Calculated properties

## beta-CrRbCl3
ωB97X results
magnetization M: 0.80 μB/atom

## α-NiMoO4 (C2/m), +2.4% biaxial strain in the (001) plane, other dimensions held
HSE results
magnetization M: 0.33 μB/atom

## Li2Ce2O2TeS (Imma, no. 74)
r²SCAN results
magnetization M: 0.25 μB/atom

## BaFePtO6 (P-31c), spins ferromagnetic
DFT-LDA results
magnetization M: 0.24 μB/atom